Simulation summary

We ran PBE+D3(BJ) on a neutral H interstitial defect in ordered Hf0.6Zr0.4Se2 (space group No. 164) (45-atom cell) (remark: doubtful) and found that its total magnetic moment per cell is 0.275 Bohr magnetons and its largest on-site spin moment is 0.030 Bohr magnetons.

We ran MACE-MPA-0+D3(BJ) (machine-learned potential) on ordered CuIn0.5Al0.5O2 (space group No. 164) and found that its bulk elastic modulus is 137 GPa.

We ran HSE06@PBE on a 2D sheet of ordered MoS1.5Se0.5 (space group No. 12) (1 layer) (remark: doubtful) and found that its CBM depth below vacuum is 3.55 eV.

When a 2D sheet of VZrHfSe6 (space group No. 156) (1 layer) is calculated with LDA (remark: doubtful), the workfunction is 5.82 eV.

When an ordered Hf0.5Zr0.5O2(010) slab (space group No. 11) (7.2 Å film) is calculated with PBEsol, the theoretical band gap is 3.53 eV.

We ran PBEsol on the (001) surface of ZrSb (space group P213) (5.6 Å film) and found that its surface energy σ is 0.72 J m⁻².

When CrNbLa2Ge6 (space group No. 164) is calculated with PBEsol, the density is 7.453 g/cm^3, the mean nearest-neighbour distance is 2.625 Å, the lattice parameter a is 6.244 Å, the length of lattice vector c is 5.666 Å, the avg. distance from Cr to its 6 NNs is 2.478 Å and the avg. distance from Nb to its 6 NNs is 2.619 Å.

We ran PBEsol on the (11-20) surface of CSi3 (space group P3m1) (6.7 Å film) and found that its theoretical minimum direct energy gap is 0.479 eV.

We ran PBEsol on IrNiGe2 (space group Pmn21) and found that its V/N is 14.4 A^3/atom.

When Ti substituting for Cr in Cr (space group Im-3m) (1 in 32) is calculated with SCAN (remark: doubtful: it includes the strain energy of another functional's geometry), the substitution energy E_sub is -0.03 eV.

When ordered In0.5Ga0.5Al2ScO6 (space group No. 2) is calculated with MACE-MPA-0 (machine-learned potential), the G_VRH is 63.72 GPa, the VRH Young's modulus is 166.2 GPa and the highest Γ-point phonon frequency of the simulation cell is 753.7 cm-1.

When ordered Sc0.5In0.125Al0.125Ga0.25N (space group No. 10) is calculated with PBEsol (remark: doubtful: the cell and its end members may not have kept one structure), the energy of mixing ΔE_mix (reference states: Sc4InAl3N8 and Sc4InGa3N8, both in space group P2/m) is 1.976 meV/atom.

We ran PBE on an AlInCaO4(11-20) slab (space group No. 160) (5.1 Å film) and found that its ionization potential (IP) is 5.02 eV.

We ran PBEsol on a C-for-B substitution in Pd3B (space group No. 62) (12.5% C) and found that its electronic density of states near the Fermi level (within about 0.4 eV) is 0.407 states/eV per atom.

We ran HSE06 on rock-salt tin monotelluride (space group No. 225) (remark: doubtful: the step to a band edge, which was taken from another method's bands, may not hold here) and found that its theoretical band gap is 0.00 eV. When SnTe (Fm-3m) is measured, the band gap is 0.3 eV (NaCl type).

We ran LDA on a neutral Ge monovacancy (site 2 of 3) in SnGe3Si8 (space group No. 156) (36-atom cell, from the pure elements) (remark: doubtful: it includes the strain energy of another functional's geometry) and found that its energy of formation is 3.97 eV.